Computed values

Q: What does DFT (r2SCAN) give for IrLa₂Ni₃Sb₄ (P4̄m2)?
A: The density of states at the Fermi level with spin-orbit coupling is 0.53 per eV per atom.

Q: What does DFT (r2SCAN) give for ErKP₂S₇ (P2₁/c)?
A: The electron band mass is 3.10 m_e.

Q: What does r2SCAN+rVV10 give for C4H2CdN2O2 (C2/c)?
A: The shear modulus G is 10.0 GPa, the Young's modulus is 27.7 GPa, the Poisson's ratio is 0.39, the ρ_calc is 3.25 g/cm^3, the bulk modulus (K) is 33.1 GPa and the universal anisotropic index is 17.

Q: What does DFT (r2SCAN) give for La₁₀Si₁₇ (Imm2)?
A: The mean atomic volume is 23.3 A^3/atom.

Q: What does DFT (r2SCAN) give for HfPTa₂ (Cmcm)?
A: The interband part of Im ε(ω) at a photon energy of 0.5 eV is 33, the interband part of Im ε(ω) at a photon energy of 0.75 eV is 34, the interband part of Im ε(ω) at a photon energy of 1 eV is 31, the interband part of Im ε(ω) at a photon energy of 1.25 eV is 29, the interband part of Im ε(ω) at a photon energy of 1.5 eV is 27 and the interband part of Im ε(ω) at a photon energy of 2 eV is 22.

Task: estimate the DFT (r2SCAN) result for LaRuY₃ (Cm).
Answer: Ru 4d orbital occupancy per atom 7.5 and Ru 4d-band center vs. E_F (occupied states) -2.03 eV

Task: estimate the DFT (r2SCAN) result for AgAs₄Pt₃Sr₂ (P4̄m2).
Answer: density of states at the Fermi level with spin-orbit coupling 0.29 per eV per atom

Task: estimate the DFT (r2SCAN) result for AgAl₂Zn₆ (C2/m).
Answer: stiffness matrix element C11 78.1 GPa, stiffness matrix element C12 69.0 GPa, stiffness matrix element C13 47.9 GPa, stiffness matrix element C22 131 GPa, stiffness matrix element C23 62.0 GPa and stiffness matrix element C33 205 GPa

Task: estimate the DFT (r2SCAN) result for CaIn₅Pd₆ (Cmmm).
Answer: interband part of Im ε(ω) at a photon energy of 3 eV 9.2 and interband part of Im ε(ω) at a photon energy of 5 eV 6.9

Task: estimate the DFT (r2SCAN) result for CHfTi₂ (Cmmm).
Answer: stiffness matrix element C11 301 GPa, stiffness matrix element C12 99.7 GPa, stiffness matrix element C13 67.5 GPa, stiffness matrix element C22 238 GPa, stiffness matrix element C23 44.3 GPa and stiffness matrix element C33 306 GPa

Task: estimate the DFT (r2SCAN) result for Lu₁₁O₂₄Y₅ (P1).
Answer: avg. Bader vol. (Lu) 12.3 Å^3, avg. Bader vol. (Y) 12.8 Å^3 and avg. Bader vol. (O) 15.4 Å^3

Task: estimate the DFT (r2SCAN) result for Nb6CoAl (Pm-3).
Answer: shortest Nb–Nb bond length 2.50 Å, minimum niobium–cobalt bond distance d_min 2.85 Å and minimum niobium–aluminum bond distance d_min 2.88 Å

Task: estimate the DFT (r2SCAN) result for NbPt8Zn2 (C2/m).
Answer: theoretical band gap in the presence of spin-orbit coupling 0.00 eV

Q: What does DFT (r2SCAN) give for As₃GaNi₁₂ (P4/mmm)?
A: The As 4s orbital occupancy per atom is 1.7, the As 4s-band center vs. E_F (occupied states) is -12.84 eV, the As 4p orbital occupancy per atom is 3.7 and the As 4p-band center vs. E_F (occupied states) is -5.98 eV.

Task: estimate the DFT (r2SCAN) result for CaYPd5P2 (P4/mmm).
Answer: Bader partial charge averaged over Ca sites 1.34 e, Bader partial charge averaged over Y sites 1.85 e, Bader partial charge averaged over Pd sites -0.47 e and Bader partial charge averaged over P sites -0.41 e

Task: estimate the DFT (r2SCAN) result for In₂ScZr₅ (Pbam).
Answer: ΔH_f -0.29 eV atom⁻¹